Simulation summary

Formula	System	Functional	Remark	log10 uptake rate on Co(0001) minus log10 uptake rate on Si3N4 at 150 °C	log10 uptake rate on Co(0001) minus log10 uptake rate on Si3N4 at 250 °C	log10 uptake rate on Co(0001) minus log10 uptake rate on Si3N4 at 350 °C
clean Co(0001) vs. a-Si3N4, σ(NH2) = 4.3 nm⁻², σ(NH) = 4.3 nm⁻²	initial uptake of tris(acetylacetonato)ruthenium with no inhibitor, precursor pressure of 10 Pa	transition-state theory on rev-vdW-DF2//r2SCAN+rVV10 (no better than guessing on published processes)	this method missed its lab check on sticking probabilities; first steps on ideal surfaces, not a film's selectivity; one patch of a glass that a learned potential made; the slab has a lower form; this approach missed its lab check on selectivity; uptake on Co(0001) may be too high	16.0	14.4	13.3